| compound | space group | method | remark | energy relative to the Cmcm structure [meV/atom] |
|---|---|---|---|---|
| FeB-type zirconium monosilicide | - | WC | doubtful: it includes the strain energy of another functional's geometry | 0.15 |
| akimotoite (magnesium metasilicate) | R-3, No. 148 | r2SCAN+D3(BJ) | - | -128.8 |
| NbSi | Pnma | r2SCAN+rVV10 | doubtful: it includes the strain energy of another functional's geometry | 18.84 |